DFT results

[HSE06 hybrid DFT] CsHg5Cl11(110) slab in C2/m, No. 12, Cl-terminated, with Cl and Hg beneath, from the bulk band edges: IP = 7.86 eV
[HSE06 hybrid DFT] BaCu2F8(001) slab in C2, No. 5, F-terminated, with F beneath, from the bulk band edges: IP = 10.91 eV
[r2SCAN+rVV10] Rb2WS4(101) slab in Pnma, No. 62, Rb-terminated, with 2 S and S beneath, from the bulk band edges: IP = 5.19 eV
[HSE06 hybrid DFT] Cu2MgSnTe4(110) slab in I-4, No. 82, Te-terminated, with CuSn beneath, from the bulk band edges: IP = 5.20 eV
[r2SCAN+rVV10] ordered Ga0.2Al0.8Sb(110) slab in Imm2, No. 44, terminated by a half-occupied layer of Ga, with Sb beneath, from the bulk band edges: IP = 4.89 eV
[r2SCAN meta-GGA] RbYbO2(10-14) slab in R-3m, No. 166, O-terminated, with RbYb beneath, from the bulk band edges: IP = 2.95 eV
[HSE06 hybrid DFT] PbCl2-type EuCl2(011) slab, Cl-terminated, with Cl and Eu beneath, from the bulk band edges: IP = 5.59 eV
[HSE06 hybrid DFT] Rb4CdBr6 in R-3c, (01-12) surface, ending in Br over Rb, from the bulk band edges: IP = 7.74 eV
[r2SCAN+U] K2NaFeO3(001) slab in Cmme, No. 67, terminated by a half-occupied layer of Na, with K beneath, from the bulk band edges: IP = 2.60 eV
[HSE06 hybrid DFT] In2Se5(001) slab in Cc, No. 9, Se-terminated, with Se and In beneath, from the bulk band edges: IP = 5.82 eV
[r2SCAN meta-GGA] Al2GeO5 in Cmcm, (110) surface, ending in 2 O over O, from the bulk band edges: IP = 7.59 eV
[r2SCAN+rVV10] MgGa2SnAs4 in I-42m, (110) surface, ending in half a plane of Ga2As2 over MgSnAs2, from the bulk band edges: IP = 4.93 eV
[r2SCAN+U] K3FeO3(11-1) slab in C2/m, No. 12, K-terminated, with K2O beneath, from the bulk band edges: IP = 2.73 eV
[r2SCAN+rVV10] ordered AgInSe1.5S0.5(110) slab in C2, No. 5, S-terminated, with In beneath, from the bulk band edges: IP = 5.85 eV
[r2SCAN meta-GGA] LiB13C2 in Imma, (110) surface, ending in B over B, from the bulk band edges: IP = 5.79 eV
[r2SCAN+rVV10] ordered AgIn0.5Ga0.5Te2(001) slab in I-4, No. 82, terminated by a half-occupied layer of Te, with AgIn beneath, from the bulk band edges: IP = 4.71 eV